Calculated properties

Task: estimate the ωB97M-V//ωB97X-D3(BJ) result for gas-phase elimination of an atomic chlorine anion from AlCl3(AsH3)⁻ to leave AlCl2(AsH3) (remark: not checked against measurements).
Answer: dissociation energy D_0 2.52 eV

Task: estimate the ωB97M-V//ωB97X-D3(BJ) result for the fragmentation of gas-phase TaCl5(NH3)⁺ to NH3⁺ and neutral TaCl5 (remark: not checked against measurements).
Answer: dissociation energy D_0 1.55 eV